DFT results

r²SCAN predicts that ordered S-for-P substitution (1 per 8 P sites) in indium(III) phosphide [No. 216] (neutral In8P7S supercell, space group F-43m, uniaxial tension along [111], all other stress components relaxed) has a distance between the In-S neighbours that the load stretches most (at 0% tensile strain) of 2.635 Å, a distance between the In-S neighbours that the load stretches most (at 1% tensile strain) of 2.647 Å, a distance between the In-S neighbours that the load stretches most (at 2.5% tensile strain) of 2.668 Å, a distance between the In-S neighbours that the load stretches most (at 5% tensile strain) of 2.716 Å, a distance between the In-S neighbours that the load stretches most (at 7.5% tensile strain) of 2.783 Å and a distance between the In-S neighbours that the load stretches most (at 10% tensile strain) of 2.865 Å.